PBE0-D3(BJ)//ωB97X-D3(BJ) predicts that the gas-phase dissociation Hdmpd → CH3C(CH)CH3 + CH3CCH2 (parent molecule: 2,4-dimethyl-1,3-pentadiene) (remark: not checked against measurements) has a bond dissociation energy (BDE) at 0 K of 4.60 eV.
B2GP-PLYP-D3(BJ)//ωB97X-D3(BJ) predicts that the dissociation of gaseous GaO into Ga and O atoms (remark: not checked against measurements) has a bond dissociation energy (BDE) at 0 K of 3.99 eV.